Q: What does r2SCAN meta-GGA give for hexagonal Ho$_2$RhSi$_3$ (space group P6$_3$/mmc, No. 194)?
A: The ρ$_a$(300 K) is 33 micro-ohm cm and the resistivity parallel to c at 300 K is 36 micro-ohm cm.

Task: estimate the r2SCAN meta-GGA result for trigonal Ba$_3$Si$_6$O$_{12}$N$_2$ (space group P$\bar{3}$, No. 147).
Answer: S$_{11}$ + S$_{12}$ at 0 K 4.70 1/TPa, 0 K compliance matrix element S$_{13}$ -1.27 1/TPa and 0 K compliance matrix element S$_{33}$ 9.31 1/TPa

Q: What does r2SCAN meta-GGA give for orthorhombic ZnSnAsP (space group I2$_1$2$_1$2$_1$, No. 24)?
A: The electron Fröhlich coupling constant is 0.064, the polaron binding energy E$_{pol}$ (electron) is 2.3 meV, the electron polaron effective mass is 0.061 m_0, the hole Fröhlich coupling constant is 0.160, the binding energy of the hole polaron is 5.7 meV and the ⟨ħω_LO⟩ is 36 meV.

Q: What does r2SCAN meta-GGA give for triclinic CuTaO$_3$F (space group P$\bar{1}$, No. 2) (at 300 K)?
A: The intragrain lattice thermal conductivity along a for a grain size of 100 nm is 6.6 W/(m·K), the b-axis κ$_{ph}$ within one 100 nm crystallite is 3.9 W/(m·K) and the lattice thermal conductivity along the c axis within a single 100 nm grain is 5.5 W/(m·K).

Q: What does r2SCAN + spin-orbit coupling give for electron carriers in double perovskite lanthanum zinc titanate?
A: The 600 K Seebeck coefficient when doped to 1e+18 carriers per cubic centimeter is -798 μV K⁻¹, the 600 K Seebeck coefficient when doped to 1e+19 carriers per cubic centimeter is -599 μV K⁻¹, the 600 K Seebeck coefficient when doped to 1e+20 carriers per cubic centimeter is -401 μV K⁻¹ and the 600 K Seebeck coefficient when doped to 1e+21 carriers per cubic centimeter is -208 μV K⁻¹.

Q: What does HSE06 + spin-orbit coupling give for tetragonal Ca$_3$W$_2$N$_6$ (space group I4/mmm, No. 139)?
A: The thermoelectric power of the undoped crystal at 300 K is -2 μV K⁻¹, the thermoelectric power of the undoped crystal at 600 K is -2 μV K⁻¹ and the thermoelectric power of the undoped crystal at 900 K is -3 μV K⁻¹.

Q: What does r2SCAN meta-GGA give for tetragonal MgZnSi$_2$P$_4$ (space group I$\bar{4}$, No. 82)?
A: The α$_V$/3 at 300 K is 4.8 10⁻⁶/K, the linear thermal expansivity α averaged over the range 300–1000 K is 5.9 10⁻⁶/K, the full-QHA average linear expansion coefficient α at 300 K is 4.9 10⁻⁶/K, the mean Gruneisen coefficient γ(300 K) is 0.70, the (∂P/∂T)_V at 300 K is 1.2 MPa/K and the zero-point volume expansion is 0.54 % of volume.

Task: estimate the r2SCAN meta-GGA result for AlB2-type VB2 (space group P6/mmm).
Answer: nearest-neighbour spacing d(B–B) 1.72 angstrom and minimum vanadium–boron bond distance d$_{min}$ 2.29 angstrom

Task: estimate the r2SCAN+rVV10 result for orthorhombic ZrP$_2$S$_7$ (space group Fddd, No. 70) (at 300 K).
Answer: median MFP of heat-carrying phonons 49 nm, thermal-conductivity-weighted median phonon group velocity 2.1 km/s and median lifetime of heat-carrying phonons 19 ps

Task: estimate the r2SCAN meta-GGA result for Ba3W2O9 (space group R-3c).
Answer: one-dimensional r.m.s. amplitude of vibration of barium atoms at 298 K 0.106 angstrom, one-dimensional r.m.s. amplitude of vibration of tungsten atoms at 298 K 0.088 angstrom and one-dimensional r.m.s. amplitude of vibration of oxygen atoms at 298 K 0.109 angstrom

Task: estimate the r2SCAN meta-GGA result for tetragonal PZT 50/50 (Pb$_2$ZrTiO$_6$) (space group P4mm, No. 99).
Answer: C$_{11}$ 253 GPa, C$_{12}$ 75.3 GPa, C$_{13}$ 82.1 GPa, C$_{33}$ 97.2 GPa, C$_{44}$ 33.0 GPa and C$_{66}$ 73.9 GPa

Q: What does r2SCAN meta-GGA give for LaCu2O4 (space group C2/c) (at 300 K)?
A: The κ$_L$ along a is 12 W/(m·K), the lattice contribution to the b-axis thermal conductivity is 13 W/(m·K) and the lattice thermal conductivity along [001] is 12 W/(m·K).